Computed values

compound & symmetry & case & method & remark & result \\
\hline
Na$_4$TlBr$_5$ & Immm & - & r2SCAN+rVV10 & - & theoretical E$_g$ 3.29 eV \\
CaHg2I2 & P-3m1 & - & r2SCAN+rVV10 & - & density 6.06 g/cm³; decomposition energy (negative if stable) 114 meV atom⁻¹; energy of cohesion 2.32 eV per atom \\
Sr$_3$Tc$_2$O$_7$ & I4/mmm & - & r2SCAN linear response, mean field & - & mean-field T_N from linear-response exchange constants 1117 K \\
TlCu$_3$S$_2$ & P-3m1 & NSP calculation & PBE & - & theoretical minimum vertical gap between the valence and conduction bands 0.93 eV \\
FeRhF$_6$ & R-3 & - & r2SCAN & - & density 4.67 g/cm³; decomposition energy (negative if stable) 19 meV atom⁻¹; energy of cohesion 4.12 eV per atom \\
LuNi$_2$H$_6$ & P6/mmm & - & r2SCAN & - & cell volume per atom 7.2 Å^3/atom \\
CsLaCdTe$_3$ & Cmcm & - & r2SCAN & - & formation energy from the elements -1.39 eV per atom \\
Na$_2$Li$_2$PbO$_4$ & C2/m & - & r2SCAN & the crystal is unstable & energy required to liberate one O$_2$ molecule 2.92 eV per molecule \\